Crystal, System, Functional, Remark, Result
"Ge(111), with one H on each top Ge atom", "etch step (*Ge)GeH2Cl + H(g) → *Ge• + GeH3Cl(g) (H• breaking the last Ge-Ge back bond), 1.25 nm² cell", HSE06-D3(BJ)//r²SCAN+rVV10 with a CCSD(T) cluster correction, not checked against measurements, "binding energy of the reactant on the surface before reaction (negative if bound) 0.00 eV; ΔE_rxn (separated reactants → separated products) -0.80 eV; energy of reaction from the isolated reactants to the adsorbed products, without desorption -1.15 eV; product desorption energy 0.34 eV"
"tetragonal (P42/nmc) Hf0.5Zr0.5O2 with La on 6.25% of the cation sites, Gd on 6.25% of the cation sites and compensating vacancies on 3.12% of the O sites", "stress-free, one quasi-random Hf14Zr14La2Gd2O62 cell", PBEsol, the same calculation in r2SCAN+rVV10 missed its lab check, total energy relative to the ferroelectric orthorhombic phase (Pca21) -18.4 meV per formula unit